TiPH (F-43m, No. 216) by DFT-r2SCAN => density 3.120 g/cm³, mean distance to the nearest neighbour 2.399 Å, lattice constant a 5.539 Å, mean distance from the P site to its 4 nearest neighbours 2.399 Å
WMoGa (I4mm) by DFT-r2SCAN => density 12.61 g/cm³, mean distance to the nearest neighbour 2.694 Å, lattice constant a 3.259 Å, lattice constant c 8.667 Å, mean distance from the W site to its 10 nearest neighbours 2.749 Å
CsRb$_{3}$AuICl$_{2}$ (Pm, No. 6) by DFT-r2SCAN => density 3.788 g/cm³, mean distance to the nearest neighbour 3.400 Å, lattice constant a 8.528 Å, lattice constant b 4.935 Å, lattice constant c 8.624 Å, β of the conventional cell 108.7 °
In$_{2}$GeO (R-3m, No. 166) by DFT-r2SCAN => density 6.721 g/cm³, mean distance to the nearest neighbour 2.505 Å, lattice constant a 3.219 Å, lattice constant c 52.56 Å, mean distance from the Ge site to its 6 nearest neighbours 3.116 Å
yttrium disilicide (YSi$_{2}$) (C2/m, No. 12) by DFT-r2SCAN => density 3.647 g/cm³, mean distance to the nearest neighbour 2.455 Å, lattice constant a 5.779 Å, lattice constant b 5.697 Å, lattice constant c 8.034 Å, β of the conventional cell 92.51 °; vs experimental value: YSi2 (phase not stated): density = 4.35 g/cm³ (pycnometry)
Mn$_{2}$CoGe (F-43m, No. 216), +0.75% [001] uniaxial strain by DFT-r2SCAN => density 7.610 g/cm³, mean distance to the nearest neighbour 2.577 Å, shortest distance from Mn to its first shell of neighbours 2.577 Å, longest distance from Mn to its first shell of neighbours 2.577 Å, mean transverse strain -0.371 %
TaZr$_{3}$CN$_{3}$ (Pmm2, No. 25) by DFT-PBEsol => density 9.087 g/cm³, mean distance to the nearest neighbour 2.241 Å, lattice constant a 3.200 Å, lattice constant b 4.530 Å, lattice constant c 6.412 Å, mean distance from the Ta site to its 6 nearest neighbours 2.239 Å
HfZr4 (Immm) by DFT-PBEsol => density 8.196 g/cm³, mean distance to the nearest neighbour 2.916 Å, lattice constant a 3.092 Å, lattice constant b 5.019 Å, lattice constant c 14.19 Å
NiPd$_{2}$Pt$_{3}$Sb$_{6}$ (R-3, No. 148) by DFT-r2SCAN => density 10.86 g/cm³, mean distance to the nearest neighbour 2.712 Å, lattice constant a 7.138 Å, lattice constant c 16.50 Å, mean distance from Ni to its 8 nearest neighbours 2.707 Å, mean distance from Pd to its 8 nearest neighbours 2.765 Å
Zn$_{2}$In$_{3}$ (P-3m1, No. 164) by DFT-r2SCAN => density 6.885 g/cm³, mean distance to the nearest neighbour 2.801 Å, lattice constant a 4.469 Å, lattice constant c 6.628 Å, mean distance from the Zn site to its 11 nearest neighbours 3.156 Å
MgTe (F-43m) by DFT-r2SCAN => density 3.733 g/cm³, mean distance to the nearest neighbour 2.800 Å, lattice constant a 6.465 Å, mean distance from the Te site to its 4 nearest neighbours 2.800 Å; vs experimental value: a = 6.42 Å (zincblende); MgTe (wurtzite, P63mc): density = 3.85 g/cm³
Ag$_{2}$CaSnCl$_{6}$ (R3, No. 146) by DFT-r2SCAN => density 3.672 g/cm³, mean distance to the nearest neighbour 2.701 Å, lattice constant a 6.991 Å, lattice constant c 18.82 Å, mean distance from the Sn site to its 6 nearest neighbours 2.849 Å
ordered CsK$_{0.5}$Na$_{1.5}$H$_{2}$F (C2, No. 5) by DFT-r2SCAN => density 2.844 g/cm³, mean distance to the nearest neighbour 2.440 Å, lattice constant a 6.281 Å, lattice constant b 12.47 Å, lattice constant c 6.288 Å, β of the conventional cell 99.43 °
ordered In$_{0.25}$Ga$_{0.75}$Sb$_{0.25}$As$_{0.75}$ (Pm, No. 6) by DFT-r2SCAN => density 5.438 g/cm³, mean distance to the nearest neighbour 2.510 Å, lattice constant a 5.897 Å, lattice constant b 4.166 Å, lattice constant c 8.336 Å, β of the conventional cell 90.12 °
ordered Bi$_{2}$Se$_{0.5}$Te$_{2.5}$ (R-3m, No. 166) by r2SCAN+rVV10 => density 7.598 g/cm³, mean distance to the nearest neighbour 3.077 Å, lattice constant a 4.347 Å, lattice constant c 62.21 Å, mean distance from the Bi site to its 6 nearest neighbours 3.113 Å
nickel disilicide (NiSi$_{2}$) (Fm-3m, No. 225), -2.25% biaxial strain parallel to (110) by DFT-r2SCAN => density 5.008 g/cm³, mean distance to the nearest neighbour 2.294 Å, shortest distance from Ni to its first shell of neighbours 2.294 Å, longest distance from Ni to its first shell of neighbours 2.333 Å, strain normal to the (110) plane 2.168 %; vs experimental value: unstrained NiSi2 (Fm-3m): density = 4.8 g/cm³ (300 K)
niobium(II) sulfide (NbS) (Pm-3m, No. 221) by DFT-r2SCAN => density 5.561 g/cm³, mean distance to the nearest neighbour 2.410 Å, lattice constant a 4.819 Å, mean distance from the S site to its 4 nearest neighbours 2.410 Å
Lu$_{4}$SnC$_{2}$P (P-6m2, No. 187) by DFT-PBEsol => density 9.708 g/cm³, mean distance to the nearest neighbour 2.546 Å, lattice constant a 3.498 Å, lattice constant c 14.10 Å, mean distance from the P site to its 12 nearest neighbours 3.128 Å
V$_{3}$Mn$_{6}$Al$_{2}$Ga (Immm, No. 71) by DFT-r2SCAN (remark: doubtful) => density 6.046 g/cm³, mean distance to the nearest neighbour 2.619 Å, lattice constant a 4.279 Å, lattice constant b 6.060 Å, lattice constant c 12.84 Å, mean distance from Ga to its 8 nearest neighbours 2.623 Å
Pb$_{3}$SnSTe$_{3}$ (R3m, No. 160) by DFT-r2SCAN => density 7.488 g/cm³, mean distance to the nearest neighbour 3.136 Å, lattice constant a 4.492 Å, lattice constant c 43.98 Å, mean distance from the Sn site to its 6 nearest neighbours 3.177 Å
ZrAuAl5 (P4/mmm) by DFT-r2SCAN => density 5.663 g/cm³, mean distance to the nearest neighbour 2.686 Å, lattice constant a 4.139 Å, lattice constant c 7.242 Å, mean distance from the Au site to its 8 nearest neighbours 2.593 Å
Mg$_{2}$SrO$_{3}$ (P-3m1, No. 164) by DFT-r2SCAN => density 4.365 g/cm³, mean distance to the nearest neighbour 2.228 Å, lattice constant a 3.191 Å, lattice constant c 7.946 Å, mean distance from the Mg site to its 6 nearest neighbours 2.185 Å
Te4Bi3AsSe2 (Cm) by r2SCAN+D3(BJ) => density 7.215 g/cm³, mean distance to the nearest neighbour 2.920 Å, lattice constant a 20.54 Å, lattice constant b 4.213 Å, lattice constant c 7.341 Å, β of the conventional cell 96.88 °
ZrPdSi$_{2}$ (R-3m, No. 166) by DFT-r2SCAN => density 6.496 g/cm³, mean distance to the nearest neighbour 2.528 Å, lattice constant a 4.002 Å, lattice constant c 14.03 Å, mean distance from the Pd site to its 6 nearest neighbours 2.445 Å
LiAg$_{2}$NbS$_{4}$ (P-42m, No. 111) by DFT-HSE06 => density 3.261 g/cm³, mean distance to the nearest neighbour 2.390 Å, lattice constant a 6.045 Å, lattice constant c 6.186 Å, mean distance from S to its 4 nearest neighbours 2.483 Å
ScRhCuMg (F-43m, No. 216) by DFT-r2SCAN => density 6.168 g/cm³, mean distance to the nearest neighbour 2.742 Å, lattice constant a 6.332 Å, mean distance from the Mg site to its 8 nearest neighbours 2.742 Å
SrRh3Sn2 (P6mm) by DFT-r2SCAN => density 8.589 g/cm³, mean distance to the nearest neighbour 2.746 Å, lattice constant a 5.931 Å, lattice constant c 4.022 Å, mean distance from the Sr site to its 6 nearest neighbours 3.311 Å
Al$_{2}$BiSbTe$_{4}$ (P2/m, No. 10) by DFT-r2SCAN => density 6.541 g/cm³, mean distance to the nearest neighbour 2.983 Å, lattice constant a 7.264 Å, lattice constant b 4.185 Å, lattice constant c 7.855 Å, β of the conventional cell 107.9 °
YZnNiGe$_{2}$ (I-4m2, No. 119) by DFT-r2SCAN => density 7.100 g/cm³, mean distance to the nearest neighbour 2.561 Å, lattice constant a 4.016 Å, lattice constant c 10.39 Å, mean distance from the Zn site to its 4 nearest neighbours 2.428 Å
ordered Zr$_{0.25}$Ti$_{0.25}$Hf$_{0.5}$O$_{2}$ (Immm, No. 71) by DFT-r2SCAN => density 7.146 g/cm³, mean distance to the nearest neighbour 2.017 Å, lattice constant a 6.334 Å, lattice constant b 6.763 Å, lattice constant c 6.770 Å, mean distance from the Hf site to its 6 nearest neighbours 2.082 Å
Ru$_{2}$Pt (C2/c, No. 15) by DFT-r2SCAN => density 15.64 g/cm³, mean distance to the nearest neighbour 2.674 Å, lattice constant a 8.185 Å, lattice constant b 4.725 Å, lattice constant c 5.162 Å, β of the conventional cell 122.3 °
HfPdCuGe$_{2}$ (I-4m2, No. 119) by DFT-r2SCAN => density 10.29 g/cm³, mean distance to the nearest neighbour 2.520 Å, lattice constant a 3.840 Å, lattice constant c 10.80 Å, mean distance from the Ge site to its 5 nearest neighbours 2.431 Å